Simulation summary

formula, space group, method, result
LiCo₂O₄, #10, r2SCAN+U, "m*_DOS (electrons) 4.7 m_e; effective conduction band density of states (300 K) 2.6e+20 per cm³; energy separation to the next conduction band of the same spin 0.53 eV; hole effective mass mh* 2.2 m_e; m*_DOS,h 2.2 m_e; Nv at 300 K 8.2e+19 per cm³"
Pb₂(C₂O₄)Br₂, #12, r2SCAN+rVV10, "m*_DOS (electrons) 5.8 m_e; effective conduction band density of states (300 K) 3.5e+20 per cm³; energy separation to the next conduction band 1.01 eV; hole effective mass mh* 1.1 m_e; m*_DOS,h 3.2 m_e; Nv at 300 K 1.4e+20 per cm³"
Rb₂NaTlCl₆, #14, r2SCAN+rVV10, "m*_DOS (electrons) 0.72 m_e; effective conduction band density of states (300 K) 1.5e+19 per cm³; energy separation to the next conduction band 0.53 eV; hole effective mass mh* 6.7 m_e; m*_DOS,h 10 m_e; Nv at 300 K 8.5e+20 per cm³"
KTbTe₄, #125, r2SCAN+rVV10, "m*_DOS (electrons) 2.7 m_e; effective conduction band density of states (300 K) 1.1e+20 per cm³; energy separation to the next conduction band 0.00 eV; hole effective mass mh* 0.38 m_e; m*_DOS,h 0.81 m_e; Nv at 300 K 1.8e+19 per cm³"
CoFe(PO₄)F, #9, r2SCAN+U, "m*_DOS (electrons) 32 m_e; effective conduction band density of states (300 K) 4.5e+21 per cm³; energy separation to the next conduction band of the same spin 0.05 eV; m*_DOS,h 33 m_e; Nv at 300 K 4.8e+21 per cm³; energy separation to the next valence band of the same spin 0.06 eV"
(H3O)C2O2Cl2F·5H2O, P-1, r2SCAN+rVV10, "m*_DOS (electrons) 6.3 m_e; effective conduction band density of states (300 K) 3.9e+20 per cm³; energy separation to the next conduction band 0.15 eV; hole effective mass mh* 18 m_e; m*_DOS,h 14 m_e; Nv at 300 K 1.3e+21 per cm³"
C20H24CdCl2N8, P-1, r2SCAN+rVV10, "m*_DOS (electrons) 8.4 m_e; effective conduction band density of states (300 K) 6.1e+20 per cm³; energy separation to the next conduction band 0.08 eV; hole effective mass mh* 8.9 m_e; m*_DOS,h 6.4 m_e; Nv at 300 K 4.1e+20 per cm³"
half-Heusler TiPtGe, F-43m, r2SCAN meta-GGA, "m*_DOS (electrons) 1.4 m_e; effective conduction band density of states (300 K) 4.3e+19 per cm³; energy separation to the next conduction band 0.14 eV; hole effective mass mh* 1.1 m_e; m*_DOS,h 3.9 m_e; Nv at 300 K 2e+20 per cm³"